DFT (r2SCAN) gives SrNi2AcO6 (space group Fm-3m) a computed band gap of 0.00 eV. DFT-PBE predicts that Be3CuNa2P3 (space group No. 44) has a computed band gap of 0.57 eV. DFT (r2SCAN) gives H2InRb (space group No. 12) a computed band gap of 1.76 eV. DFT (r2SCAN) gives Cu11La2Zn6 (space group No. 166) a computed band gap of 0.00 eV.